DFT results

Crystal  Case  Method  Remark  abs(E$_{vac}$(top face) − E$_{vac}$(bottom face)) [eV]
Pmn21-HfO$_{2}$ (polar orthorhombic) as a freestanding (010) slab 6 cation layers thick  indexed on a 3.4 × 5.1 × 3.8 Å cell, with 2 H2O taken up on each face per 26 Å² cell  LDA on r2SCAN+rVV10 geometries  not checked against measurements; sensitive to the arrangement of H  0.01
freestanding Hf$_{0.5}$Zr$_{0.5}$O$_{2}$ membrane with (100) faces and 8 cation layers, derived from the tetragonal P42/nmc polymorph  indexed on a 3.6 × 3.6 × 5.2 Å cell, Hf and Zr in alternate planes, with 3 HF taken up on each face per 37 Å² cell  r2SCAN+rVV10  not checked against measurements; it may have no barrier to the lower form; sensitive to the arrangement of H; only metastable  0.51